Computed values

Compound; Space group; Functional; Remark; Energy of formation [eV per atom]
intermetallic WMo; #166; LAK; doubtful: it includes the strain energy of another functional's geometry; 0.47